First-principles data

1. wurtzite AlN (P63mc), S on N's site next to Ti on Al's site, charge +1, spin 1/2, about Cs symmetry, nucleus: Al with 3 N at 1.85 to 1.86 Å and 1 S at 2.21 Å, 3.79 Å from the atom with the most spin, mean of 2 alike: r2SCAN on HSE06 geometries quadrupole coupling eQVzz/h of ²⁷Al 11.3 MHz, net spin on the atom (in its Voronoi cell) 0.008 electrons
2. zincite (zinc(II) oxide), diffusion of interstitial Pt, path: the lowest for long-range travel within one plane, charge 0: PBEsol (remark: a rival form or path lies close; not checked against measurements) lowest principal value of the saddle's elastic dipole less the ground state's orientation average (positive if it expands the crystal) -2.9 eV, middle principal value of the saddle's elastic dipole less the ground state's orientation average (positive if it expands the crystal) 0.1 eV, highest principal value of the saddle's elastic dipole less the ground state's orientation average (positive if it expands the crystal) 2.9 eV